| formula | system | theory | remark | energy change on moving the solute from a substitutional site in bulk Mo to the segregation site [eV] |
|---|---|---|---|---|
| bcc Mo Σ13 (510)[001] symmetric tilt grain boundary containing Sb | solute on the Mo site 1.6 Å away from the interface plane, boundary area of 0.76 nm² per solute atom | DFT-r2SCAN | this method missed its lab check | -0.37 |